Task: estimate the r2SCAN+U result for manaksite (KMnNaO<sub>10</sub>Si<sub>4</sub>).
Answer: electron density-of-states effective mass 0.53 m0, conduction band effective density of states N<sub>c</sub> at 300 K 9.6e+18 cm⁻³, energy of the next same-spin conduction band above the lowest conduction band 1.54 eV, hole eff. mass 18 m0, DOS effective mass m*<sub>DOS</sub> (holes) 13 m0 and VB effective density of states at 300 K 1.2e+21 cm⁻³

Task: estimate the r2SCAN+rVV10 result for CdNa<sub>2</sub>S<sub>4</sub>Sn [I-4, #82].
Answer: S quadrupolar coupling magnitude 21.2 MHz and highest S NQR frequency 11.1 MHz

Task: estimate the r2SCAN + SOC result for ILuTe [P3m1, #156].
Answer: valence-band split-off energy 0.87 eV, energy separation of the spin-split valence bands 6 meV, conduction band spin-splitting energy 4 meV and conduction band spin splitting parameter α<sub>c</sub> 0.27 eV Å

Task: estimate the r²SCAN result for SrYNi2P2 [P-3m1].
Answer: unscreened free-electron (Drude) plasma energy 3.73 eV, lowest unscreened intraband plasma energy over electric-field directions 0.78 eV, opaque-surface solar absorptance α<sub>sol</sub> 50 %, T<sub>vis</sub> of a 10 nm film 43 % and interband ε<sub>2</sub> averaged over 800–2500 nm 21

Task: estimate the r²SCAN result for Rh<sub>4</sub>Sb<sub>3</sub>SnSr<sub>2</sub> [P-4m2, #115].
Answer: number of 4d electrons per rhodium atom in filled states 8.6, occupied Rh 4d band center relative to the Fermi level -2.50 eV, number of 5s electrons per tin atom in filled states 1.5, occupied Sn 5s band center relative to the Fermi level -7.74 eV, number of 5p electrons per tin atom in filled states 2.8 and occupied Sn 5p band center relative to the Fermi level -3.19 eV

Task: estimate the r²SCAN result for BeLi<sub>4</sub>O<sub>3</sub> [Cc, #9].
Answer: E<sub>hull</sub> 29 meV per atom, cohesive energy of the solid 4.54 eV atom⁻¹ and theoretical density 2.05 g/cc

Q: What does r2SCAN+rVV10 give for BaGaIr [P4/nmm, #129]?
A: The bulk resistivity times mean free path along the axis where the product is largest is 592 ×10⁻¹⁶ Ω m².

Task: estimate the r²SCAN result for BaSrAu2Ga2 [P-3m1].
Answer: real part of the dielectric function at 633 nm -7.9 and imaginary part of the dielectric constant at a wavelength of 633 nm 11